Simulation summary

compound  space group  case  method  remark  surface formation energy [J m⁻²]  expt.
L10 NiFe  P4/mmm  (101) surface, 10.3 Å film  DFT (LDA)  doubtful: it includes the strain energy of another functional's geometry  2.9  -
NbSn2  Fddd  (010) surface, 5.0 Å film  PET-MAD-S 1.6 (machine-learned potential)  -  1.1  -
WMoN  Imma  (110) surface, 4.5-Å-thick slab  DFT-PBEsol  -  3.1  -
AgPb  Pm-3m  (110) surface, 12.9-Å-thick slab  revPBE  doubtful: it includes the strain energy of another functional's geometry  0.3  -
osbornite (TiN)  -  (110) surface, 8.9-Å-thick slab  WC  doubtful: it includes the strain energy of another functional's geometry  2.9  -
HgIn2  I4/mmm  (100) surface, 5.1-Å-thick slab  DFT-PBE  doubtful: it includes the strain energy of another functional's geometry  0.5  -
Al2CS  R3m  (11-20) surface, 8.6-Å-thick slab  PET-OMAD-S (machine-learned potential)  -  1.3  -
α-Fe  -  (111) surface, 6.4-Å-thick slab  optB88-vdW  doubtful: it includes the strain energy of another functional's geometry  3.1  Fe (bcc, Im-3m): mean surface energy = 2.1 J/m²
antifluorite Mg2Ge  Fm-3m  (111) surface, 14.8 Å film  rSCAN  -  0.6  -
WMo  Cmmm  (100) surface, 9.5 Å film  EAM (force field)  -  2.8  -
Sr2ZrTiO6  I4/m  (100) surface, 8.5-Å-thick slab  vdW-DF-C09  doubtful: it includes the strain energy of another functional's geometry  1.4  -
θ-Al2O3  C2/m  (001) surface, 16.4-Å-thick slab  DFT (LDA)  doubtful: it includes the strain energy of another functional's geometry  2.2  Al2O3 (phase not stated): mean surface energy = 0.905 J/m² (polycrystal)